DFT results

At the rev-vdW-DF2//r²SCAN+rVV10 level, the reaction [C2H3O2]* + TiCl4 → Cl* + [C2H3O2]TiCl3 at a full inhibitor layer of acetic acid (bound by AcOH + OH* → C2H3O2* + H2O; 3.4 per nm²), less one molecule per cell, on amorphous SiO2 with 4.1 OH per 100 Å² of surface (1.45 nm² cell) (remark: not checked against measurements; an unconfirmed saddle; one patch of a glass that a learned potential made; the slab has a lower form) shows an E_TS − E(separated reactants) of 0.72 eV and an energy barrier with respect to the adsorbed state of 1.39 eV.